DFT results

Compound, Space group, Functional, Elastic modulus c11 [GPa], Elastic modulus c12 [GPa], Elastic modulus c13 [GPa], Elastic modulus c22 [GPa], Elastic modulus c23 [GPa], Elastic modulus c33 [GPa]
orthorhombic NO3Sr2Ta, Immm, DFT-r2SCAN, 307, 61.3, 84.2, 326, 72.4, 262